Formula & Space group & System & Functional & Remark & Result \\
\hline
Ni$_3$RuGeSi & Pmn2$_1$, orthorhombic & - & r2SCAN & doubtful & density of states N(E) averaged over approximately E$_F$ ± 0.4 eV 0.560 states/eV per atom \\
CdSnSb$_2$ & R3m, rhombohedral & P atom occupying a Sb lattice site (next to 1 Cd and 3 Sn), 1 out of 14 & PBEsol & - & density of states N(E) averaged over approximately E$_F$ ± 0.4 eV 0.268 states/eV per atom \\
ZrSnS$_2$Se$_2$ & P2/m, monoclinic & Cl atom occupying a Se lattice site, 25% Cl-doped, at a (100) biaxial strain of +3% (ordered structure's axes) & LDA & - & density of states N(E) averaged over approximately E$_F$ ± 0.4 eV 0.215 states/eV per atom \\
strontium hafnium ruthenium oxide (Sr₂HfRuO₆) & C2/m & - & r2SCAN & - & density of states N(E) averaged over approximately E$_F$ ± 0.4 eV 0.249 states/eV per atom; spin polarisation near the Fermi level -99.42 %; maximum site-projected spin moment 1.145 μB \\
Si3C & P3m1 & neutral Si vacancy (site 1 of 9), 36-atom cell & GFN1-xTB (tight binding) & - & density of states N(E) averaged over approximately E$_F$ ± 0.4 eV 0.204 states/eV per atom \\
ordered NbS$_{0.75}$SeTe$_{0.25}$ & Cm, monoclinic & - & r2SCAN+rVV10 & - & density of states N(E) averaged over approximately E$_F$ ± 0.4 eV 0.646 states/eV per atom \\
AgAl & P3m1 & - & r2SCAN & - & density of states N(E) averaged over approximately E$_F$ ± 0.4 eV 0.295 states/eV per atom \\
half-Heusler LiAlGe & - & As atom occupying a Ge lattice site, 1 out of 16 & r2SCAN & - & density of states N(E) averaged over approximately E$_F$ ± 0.4 eV 0.090 states/eV per atom \\
WIr3O8 & Cmmm & neutral O vacancy (site 3 of 3), 24-atom cell & PBE & - & density of states N(E) averaged over approximately E$_F$ ± 0.4 eV 0.457 states/eV per atom \\
TiPdCdZn & Pmm2, orthorhombic & Al atom occupying a Zn lattice site, 25% Al-doped & PBE & - & density of states N(E) averaged over approximately E$_F$ ± 0.4 eV 0.726 states/eV per atom \\
ordered Sn$_{0.5}$Si$_{1.5}$GeC & R3m, rhombohedral & neutral Ge monovacancy (3-fold site), 32-atom supercell & PBEsol & - & density of states N(E) averaged over approximately E$_F$ ± 0.4 eV 0.200 states/eV per atom \\
Ta2NbN3 & P3 & Bi substituting for Nb (3-fold site), 1 in 6 & r2SCAN & - & density of states N(E) averaged over approximately E$_F$ ± 0.4 eV 0.127 states/eV per atom \\
InAlAsSb & R3m & - & PBE & - & density of states N(E) averaged over approximately E$_F$ ± 0.4 eV 0.449 states/eV per atom \\
Ni7Si4 & P-6m2 & Ga substituting for Si (11-fold site), 8.33% Ga & PBE & doubtful: the average over energy may be far from the value at the Fermi level itself, and can even change the other way & density of states N(E) averaged over approximately E$_F$ ± 0.4 eV 0.527 states/eV per atom \\
HfTi3C2N2 & Pmm2 & - & SCAN & - & density of states N(E) averaged over approximately E$_F$ ± 0.4 eV 0.254 states/eV per atom \\
WGeSi & I4mm & - & LAK & - & density of states N(E) averaged over approximately E$_F$ ± 0.4 eV 0.135 states/eV per atom \\
W$_3$ZrS$_8$ & P$\bar{6}$m2, hexagonal & Cl atom occupying a S lattice site (site 1 of 4), 1 out of 24 & PBE+D3(BJ) & - & density of states N(E) averaged over approximately E$_F$ ± 0.4 eV 0.184 states/eV per atom \\
LaYSe$_2$ & P4/mmm, tetragonal & - & LDA & - & density of states N(E) averaged over approximately E$_F$ ± 0.4 eV 0.515 states/eV per atom; highest Gamma-point phonon wavenumber of the calculated cell 217.4 cm^-1; mixing energy relative to LaSe and YSe in the Fm$\bar{3}$m structure 41.44 meV per atom \\
Ni$_5$Au$_7$AgIn$_3$ & Amm2, orthorhombic & Al atom occupying an In lattice site (next to 10 Au and 2 Ni), 1 out of 6 & PBE & - & density of states N(E) averaged over approximately E$_F$ ± 0.4 eV 0.623 states/eV per atom \\
Ta4AlC3 & P63/mmc & - & r2SCAN & - & density of states N(E) averaged over approximately E$_F$ ± 0.4 eV 0.294 states/eV per atom \\
Zr2S3Se & P3m1 & neutral S vacancy (site 1 of 3), 24-atom cell & LDA & - & density of states N(E) averaged over approximately E$_F$ ± 0.4 eV 0.333 states/eV per atom \\
AgO & P42/mmc & Li substituting for Ag, 25% Li & TPSS & doubtful: the average over energy may be far from the value at the Fermi level itself, and can even change the other way & density of states N(E) averaged over approximately E$_F$ ± 0.4 eV 0.340 states/eV per atom \\
Ti3W3Al2C4 & P-3m1 & - & PBE & - & density of states N(E) averaged over approximately E$_F$ ± 0.4 eV 0.357 states/eV per atom \\
ordered Ba$_2$MgInSi$_{1.5}$Ge$_{0.5}$ & Fmm2, orthorhombic & neutral interstitial Mg, 24-atom supercell & PBE & - & density of states N(E) averaged over approximately E$_F$ ± 0.4 eV 0.354 states/eV per atom \\
RuWO$_5$ & Amm2, orthorhombic & N atom occupying an O lattice site (next to 2 W), 20% N-doped, at a (100) biaxial strain of +0.75% (ordered structure's axes) & PBEsol & - & density of states N(E) averaged over approximately E$_F$ ± 0.4 eV 0.416 states/eV per atom \\
NbW$_3$Se$_8$ & Pmm2, orthorhombic & P atom occupying a Se lattice site (site 1 of 4), 12.5% P-doped & optB88-vdW & - & density of states N(E) averaged over approximately E$_F$ ± 0.4 eV 0.474 states/eV per atom \\
HfZrSe3Te & Pm & - & PBE+D3(BJ) & - & density of states N(E) averaged over approximately E$_F$ ± 0.4 eV 0.187 states/eV per atom \\
ordered Sn$_{0.5}$Ge$_{0.5}$ & F$\bar{4}$3m, cubic & Sb atom occupying a Sn lattice site, 1 out of 16 & PBE+D3(BJ) & doubtful & density of states N(E) averaged over approximately E$_F$ ± 0.4 eV 0.135 states/eV per atom \\
La$_2$C$_3$ & I$\bar{4}$3d, cubic & neutral La monovacancy, 40-atom supercell & PBE & - & density of states N(E) averaged over approximately E$_F$ ± 0.4 eV 0.509 states/eV per atom \\
ScAgGe & P31m, trigonal & - & rev-vdW-DF2 & - & density of states N(E) averaged over approximately E$_F$ ± 0.4 eV 0.260 states/eV per atom \\
Mn2OS & R-3m & - & PBEsol & not the ground state & density of states N(E) averaged over approximately E$_F$ ± 0.4 eV 0.567 states/eV per atom; spin polarisation near the Fermi level -3.72 %; maximum site-projected spin moment 3.765 μB \\
ordered CoNiGe$_{0.5}$Si$_{1.5}$ & Pm, monoclinic & - & LDA & - & density of states N(E) averaged over approximately E$_F$ ± 0.4 eV 0.345 states/eV per atom \\